Calculated properties

We ran PBE0-D3(BJ) on gaseous SiF4(AsH3) and found that its Si-L bond length (L bound through F) is 1.562 Å, its Si-L bond length (L bound through As) is 3.820 Å, its intrinsic atomic orbital (IAO) charge of the central Si atom is 2.15 e and its central-atom Si charge from Bader charge analysis is 3.35 e.
When the gas-phase electron–RhFCl₂ collision process yielding the RhCl₂⁺ fragment ion, a neutral F atom and 2 free electrons is calculated with PBE0-D3(BJ)//ωB97X-D3(BJ) (remark: not checked against measurements; a ground state's spin is unsure), the Eth (thermochemical, 0 K) is 12.85 eV.
We ran hybrid DFT (HSE06) on As at a substitutional site paired with a C interstitial defect in Si (charge 0, spin 1/2, about Cs symmetry, nucleus: Si with 4 Si at 2.32 to 2.36 Å, 3.32 Å from the atom with the most spin, mean of 2 alike) (remark: sensitive to the k-mesh) and found that its Voronoi atomic spin population ρ is 0.033 electrons, its s-orbital spin population in the atom's PAW sphere is 0.004 electrons, its site-projected net spin of p character (PAW sphere) is 0.013 electrons and its d contribution to the site's PAW-sphere spin magnetisation is 0.001 electrons.
We ran r2SCAN with HSE06 band edges on B at the In position in indium aluminum nitride InAl₇N₈ (No. 8) (ordered alloy phase, chemical potential of boron set to -2.55 eV and of indium to 0 eV, measured from their elemental values) (remark: not checked against measurements) and found that its charge-state +2 formation energy (EF at the VB maximum) is 1.24 eV, its charge-state +1 formation energy (EF at the VB maximum) is 1.18 eV, its charge-state 0 formation energy (EF at the VB maximum) is 1.25 eV and its defect formation enthalpy with the Fermi energy at midgap is 1.25 eV.
When (cyclopentadienyl)tris(dimethylamido)hafnium adsorbed on a full inhibitor layer of methanethiol (bound by MeSH → CH3S* + ½ H2; 6.3 per nm²), less one molecule per cell, on clean Ru(0001) surface (1.57 nm² surface unit cell, gas-phase pressure of 10 Pa) is calculated with transition-state theory on optB88-vdW//r2SCAN+rVV10 (remark: not checked against measurements; with estimated vibrations), the log₁₀ of the equilibrium fractional surface coverage of the undissociated molecule at 250 °C, reactions excluded is -7.6.
When the decomposition of surface-bound SiHCH₃ to surface-bound SiCH₃ and hydrogen adatom on Co(0001) is calculated with optB88-vdW//rev-vdW-DF2 (remark: not checked against measurements), the reaction energy with each species adsorbed separately is -0.22 eV.
We ran RPBE//rev-vdW-DF2 on the NO/Mo(111) adsorption system (remark: the same calculation in rev-vdW-DF2 missed its lab check on binding energies) and found that its adsorption free energy in the harmonic approximation at 200 °C and 10 Pa is -1.46 eV, its adsorption free energy in the harmonic approximation at 300 °C and 10 Pa is -1.20 eV and its adsorption free energy in the harmonic approximation at 400 °C and 10 Pa is -0.95 eV.
When an O atom (bonded to 1 In and 3 Zn; 3.82 Å from the defect) at interstitial H (charge -1; as H on metal; nearest metals Zn at 1.7 Å, Zn at 1.9 Å, In at 2.5 Å, Zn at 2.6 Å and Zn at 2.7 Å) in amorphous indium-zinc oxide (1:5 In:Zn) is calculated with LAK on r2SCAN geometries (remark: such values missed their lab check; a learned potential made the glass; usually not the lowest form at this charge; the sign means little, as η is near 1), the electric quadrupole coupling constant C_Q of the O-17 nucleus is 1.72 MHz.
We ran transition-state theory on r2SCAN+rVV10 on the reaction O-H* + MoO2Cl2 → O-MoO2Cl* + HCl at a full inhibitor layer of butylphosphonic acid (bound by BuPO3H2 + OH* → PC4H10O3* + H2O; 4.7 per nm²), less one molecule per cell, on OH-terminated amorphous Ta₂O₅ (4.7 OH nm⁻²) (1.27 nm² surface unit cell, gas-phase pressure of 10 Pa) (remark: not checked against measurements; one patch of a glass that a learned potential made; the reference layer relaxed to a lower form; the slab has a lower form; with estimated vibrations) and found that its Arrhenius activation energy of the reaction from the adsorbed state at 400 °C is 1.92 eV, its log10 of the attempt frequency for reaction from the adsorbed state in s⁻¹ at 400 °C is 13.2, its log10 of the rate constant from the adsorbed state in s⁻¹ at 400 °C is -1.1, its log10 kr (reverse reaction, kr in s⁻¹) at 400 °C is 7.4 and its log10 of the reaction probability per impingement at T = 400 °C is -10.0.
We ran ωB97M-V//ωB97X-D3(BJ) on the gas-phase ion-pair formation e⁻ + Ph → C6H4⁺ (SMILES c1ccccc#1) + H⁻ + e⁻ (parent molecule: phenyl radical) (remark: not checked against measurements) and found that its Eth (thermochemical, 0 K) is 12.23 eV.
We ran HSE06 ΔSCF on r2SCAN+rVV10 geometries on a Hf atom (in C6H19HfN4; bonded to 3 N, and to 2 O of the surface) of the adsorbed product of the step O-Hf(NEtMe)3* + N2H4 → O-Hf(NEtMe)2(NHNH2)* + HNEtMe (earlier: Hf(NEtMe)4 binds at O-H and loses NEtMe as HNEtMe) on α-cristobalite SiO2(101) with 4.9 single silanols per nm² (coverage 0.61 per nm²) (remark: not checked against measurements; the product may have lower forms; less sure for a transition metal in a compound) and found that its hafnium 4f7/2 photoemission binding-energy shift ΔEb, referenced to Hf bound to 4 N in tetrakis(ethylmethylamino)hafnium gas is 1.04 eV.
When the bimolecular gas-phase O-transfer step from WO₃ + CO to WO₂ + CO₂ is calculated with r2SCAN-D4//ωB97X-D3(BJ) (remark: the same calculation in ωB97M-V missed its lab check on transition metals' reaction enthalpies; spin-contaminated), the ΔH_rxn at 298 K is 37.0 kJ/mol.
When vacancy-mediated migration of Cu in niobium nitride NbN (No. 187) (occupying the Nb lattice site, associated with a missing Nb atom) is calculated with DFT (r2SCAN) (remark: not checked against measurements; activation energies built on it missed their lab check), the activation energy for migration within the (001) plane is 2.24 eV, the upper bound on the migration barrier for three-dimensional diffusion is 3.74 eV and the highest saddle-point energy for solute jumps, relative to the most stable solute–vacancy pair is 0.82 eV.
When acetic acid adsorbed on bare α-Al2O3(0001) (undissociated, 0.73 molecules/nm²) is calculated with r2SCAN+rVV10 (remark: at best metastable, as a reacted form is lower in r2SCAN+rVV10), the shortest O-Al bond length between adsorbate and surface is 1.87 Å, the largest C-O bond length change, adsorbed minus free molecule is -0.036 Å, the largest change in C-C bond length on adsorption is -0.023 Å and the largest C-H bond length change, adsorbed minus free molecule is 0.010 Å.
We ran PBE0-D3(BJ)//ωB97X-D3(BJ) on the gas-phase dissociative electron attachment e⁻ + Hf(OMe)4(CO) → Hf(OMe)3(CO) + OCH3⁻ (remark: not checked against measurements) and found that its Eth (thermochemical, 0 K) is 2.72 eV.
When the reaction Hacac → acac* + H* (by O-H scission; Hacac = acetylacetone (enol)) on amorphous WO3 with 4.1 OH per nm² (a model of tungsten's native oxide) (1.46 nm² cell, gas at 10 Pa) is calculated with transition-state theory on optB88-vdW//r2SCAN+rVV10 (remark: r2SCAN+rVV10 missed its lab check on sticking probabilities; from a constrained structure, not a true saddle; one patch of a glass that a learned potential made; with estimated vibrations), the Arrhenius activation energy of the reaction from the adsorbed state at 250 °C is 0.65 eV, the log10 of the rate constant from the adsorbed state in s⁻¹ at 250 °C is 6.7, the log10 kr (reverse reaction, kr in s⁻¹) at 250 °C is 5.0 and the log10 of the forward rate per site in s⁻¹ at 250 °C, ignoring the reverse reaction is 2.3.
When a C atom (in C2H6Ga; bonded to 3 H and Ga; one of 2 alike) of reacted GaMe3 (split into C2H6Ga (on O) and CH3 (on Zn)) on hydroxylated wurtzite ZnO(0001) surface with 5.6 OH per nm² in bridge sites (adsorption density 0.92 nm⁻²) is calculated with HSE06 ΔSCF on r2SCAN+rVV10 geometries (remark: its lab check passed, but had no case like this; the slab has an unscreened polarization field; the slab's own field lowers the top's lines by roughly 0.2 eV against the substrate's; other products may be lower), the C 1s core-electron binding energy (CEBE) from the adsorbate-free substrate's vacuum level on a scale anchored to one measured line is 287.28 eV.
We ran DFT (PBEsol) on P42/nmc tetragonal ZrO₂ containing 12.5% yttrium and 6.25% molybdenum on the metal sites (zero pressure, one Zr₂₆Y₄Mo₂O₆₄ SQS) (remark: the same calculation in r2SCAN+rVV10 missed its lab check; the tetragonal cell is distorted, and is tetragonal only on average) and found that its mean static dielectric constant at fixed strain is 36.8, its ε_min^S (static, smallest principal value) is 25.8, its intermediate principal static κ at fixed strain is 39.1 and its largest principal static εr at constant strain is 45.5.
We ran DFT (r2SCAN) on wurtzite GaN with 8.33% Sc on the cation sublattice ((0001) film, 0% biaxial strain, one Ga₄₄Sc₄N₄₈ SQS, lowest-barrier unconstrained switching path found, 48 f.u.) (remark: not checked against measurements) and found that its polarization switching barrier is 103.5 meV per formula unit.
When Ir at the Si position in 4H-SiC (No. 186) (minimum-energy configuration at every charge state) is calculated with DFT (r2SCAN) (remark: not checked against measurements), the V_rel (q = 0) is 6.1 Å³, the strain derivative of the formation energy in charge state 0 under tensile biaxial strain in the (001) plane is -102 meV/% and the formation energy change per unit tensile strain under [100] uniaxial stress, defect charge 0 is -41 meV/%.
We ran a collision-limit estimate on CCSD(T)//PBE0-D3(BJ) on the gas-phase reaction SiCl2(AsH3) → SiCl2 + AsH3 (remark: not checked against measurements; at the collision or kT/h limit) and found that its upper limit of log10 k∞ (k∞ in s⁻¹) at 200 °C is 13.0.
We ran transition-state theory on rev-vdW-DF2//r2SCAN+rVV10 on the reaction Ru(tmm)(CO)3 → Ru(tmm)(CO)2* + CO (Ru(tmm)(CO)3 = tricarbonyl(trimethylenemethane)ruthenium) at a full inhibitor layer of acetylacetone (enol) (bound by Hacac + OH* → C5H7O2* + H2O; 3.3 per nm²), less one molecule per cell, on OH-terminated amorphous HfO₂ (6.7 OH nm⁻²) (1.19 nm² surface unit cell, gas-phase pressure of 10 Pa) (remark: not checked against measurements; from a constrained structure, not a true saddle; one patch of a glass that a learned potential made; with estimated vibrations) and found that its log10 of the rate constant from the adsorbed state in s⁻¹ at 250 °C is -10.3.
We ran DFT (r2SCAN) on an O atom (bonded to 2 In and 2 Zn; 2.68 Å from the defect) at an O vacancy holding one H (charge -1; as H on metal; the missing O was bonded to 3 In and 1 Zn; nearest metals In at 1.7 Å, In at 2.1 Å, In at 2.5 Å, In at 2.7 Å and Zn at 3.7 Å) in a-In–Ga–Zn–O with cation ratio In:Ga:Zn = 3:1:2 (remark: not checked against measurements; a learned potential made the glass; it may ionize in a larger cell; metals trap two of the electrons, and in HSE06 such forms are almost never as stable as charge +1; without the cell's charged background, about 0.2 eV higher per unit of positive charge; with the core hole its sign may differ) and found that its initial-state chemical shift of the O 1s binding energy from its mean in the defect-free film is 0.26 eV and its initial-state O 1s core-level binding energy shift relative to the same atom in the defect-free structure is 0.20 eV.
We ran transition-state theory on rev-vdW-DF2//r2SCAN+rVV10 on the reaction Hf(NEtMe)4 → Hf(NEtMe)3* + NEtMe* (Hf(NEtMe)4 = tetrakis(ethylmethylamido)hafnium) on W(110)-(2×1)-O (0.5 ML, threefold hollow sites) (1.13 nm² surface unit cell, gas-phase pressure of 10 Pa) (remark: this method missed its lab check on sticking probabilities; crowded by its periodic images; the product can fall back, so it assumes a further step that takes 1 s) and found that its log10 of the net rate per site in s⁻¹ at 150 °C, for this reaction in the absence of competing ones is 4.1, its log10 of the net rate per site in s⁻¹ at 250 °C, for this reaction in the absence of competing ones is 4.1, its log10 of the net rate per site in s⁻¹ at 350 °C, for this reaction in the absence of competing ones is 3.2 and its log10 of the net rate per site in s⁻¹ at 450 °C, for this reaction in the absence of competing ones is 0.2.
When perovskite SrHfO₃ with 1 substitutional Al_Hf and 1 interstitial H in 8 formula units (minimum-energy configuration among those examined, symmetry P1, at zero applied stress) is calculated with DD-PBE0 on r2SCAN+rVV10 geometries (remark: not checked against measurements), the calculated band gap is 6.3 eV.
When the 9 non-hydroxyl O atoms (those within 4 Å of the defect) at interstitial H (charge -1; as a hydroxyl; nearest metals In at 2.6 Å, Zn at 2.6 Å, In at 2.7 Å, In at 2.8 Å and Zn at 2.9 Å) in amorphous In-Ga-Zn oxide (In:Ga:Zn = 10:1:1) is calculated with DFT (r2SCAN) (remark: not checked against measurements; a learned potential made the glass; it may ionize in a larger cell; metals trap two of the electrons, and in HSE06 such forms are almost never as stable as charge +1; without the cell's charged background, about 0.2 eV higher per unit of positive charge), the average defect-induced change in the initial-state O 1s binding energy of the same atoms is -0.12 eV.
When an In atom (bonded to 4 O; to 6 O without the defect; 3.01 Å from the defect) at interstitial H (charge +1; as a hydroxyl; nearest metals Ga at 2.4 Å, Ga at 2.6 Å, In at 2.7 Å, In at 2.8 Å and Ga at 2.9 Å) in amorphous InGaZnO4 (cooled at 270 K/ps) is calculated with DFT (r2SCAN) (remark: not checked against measurements; a learned potential made the glass; without the cell's charged background, about 0.2 eV higher per unit of positive charge; with the core hole its sign may differ), the initial-state chemical shift of the In 1s binding energy from its mean in the defect-free film is 0.02 eV and the initial-state In 1s core-level binding energy shift relative to the same atom in the defect-free structure is 0.26 eV.
We ran rev-vdW-DF2 on solid Ga(C9H19N)(C3HF6O)3 (C9H19N has SMILES CC1(C)CCCC(C)(C)N1, C3HF6O has SMILES [O-]C(C(F)(F)F)C(F)(F)F) (molecular crystal, space group P21/c, 4 formula units per primitive cell, hypothetical packing copied from the In analogue) (remark: this method missed its lab check on differences between like compounds; this functional's sublimation energies depend on the pseudopotentials) and found that its ΔE_sub (static, no vibrations) is 135.9 kJ/mol, its sublimation enthalpy at 298 K from the static energy with a −2RT correction is 130.9 kJ/mol, its E(unrelaxed isolated molecule) − E(crystal per molecule) is 141.8 kJ/mol and its negative of the monomer deformation energy in the crystal (−E_def) is -5.9 kJ/mol.
We ran detailed balance with unit sticking on optB88-vdW//rev-vdW-DF2 on adsorbed Si₂Cl₆ on Si-terminated Mo₅Si₃(110) (remark: the same calculation in rev-vdW-DF2 missed its lab check on binding energies) and found that its base-10 logarithm of the desorption rate constant in s⁻¹ at 200 °C is 10.2, its base-10 logarithm of the desorption rate constant in s⁻¹ at 300 °C is 11.3 and its base-10 logarithm of the desorption rate constant in s⁻¹ at 400 °C is 12.0.
We ran binary-encounter-Bethe (BEB) theory on Hartree-Fock orbitals with an ωB97M-V threshold on gaseous FeCl2(CO)3 (name: tricarbonyldichloroiron) (remark: not checked against measurements; Hartree-Fock's electronic state may differ from DFT's; a ground state's spin is unsure) and found that its σ_ion (total, electron impact, 10 eV) is 0.0678 Å², its σ_ion (total, electron impact, 12 eV) is 0.360 Å², its σ_ion (total, electron impact, 15 eV) is 2.07 Å², its σ_ion (total, electron impact, 20 eV) is 4.93 Å², its σ_ion (total, electron impact, 30 eV) is 10.1 Å² and its σ_ion (total, electron impact, 50 eV) is 14.8 Å².
When a Zn interstitial defect in aluminum nitride AlN (charge +2, defect conc. 1E20 cm-3, w/o free-carrier scattering) is calculated with PBEsol (partly with r2SCAN force constants) + T-matrix and Boltzmann transport (remark: the same calculation in r2SCAN missed its lab check on dopants that give free carriers; the defect's scattering is probably a little low), the average phonon-defect scattering rate at 2 THz is 3.3 ns⁻¹, the average phonon-defect scattering rate at 3 THz is 170 ns⁻¹, the average phonon-defect scattering rate at 4 THz is 130 ns⁻¹, the average phonon-defect scattering rate at 6 THz is 95 ns⁻¹, the average phonon-defect scattering rate at 8 THz is 150 ns⁻¹ and the average phonon-defect scattering rate at 12 THz is 170 ns⁻¹.
When the reaction Mo((CH3)3CN)2(N(CH3)2)2* → Mo((CH3)3CN)2(N(CH3)2)* + N(CH3)2* on Si-terminated Mo3Si(110) is calculated with RPBE//rev-vdW-DF2 (remark: this method puts whole depositions too far uphill), the reaction energy with each species adsorbed separately is -1.06 eV.